Ba3W2O9 (R-3c, No. 167), +0.75% shear deformation between [1-100] and [0001] | DFT (LDA) | hole effective mass mh* harmonically averaged over directions 3.362 mₑ | energy relative to the unstrained structure 0.047 meV/atom | shear stress σs 0.156 GPa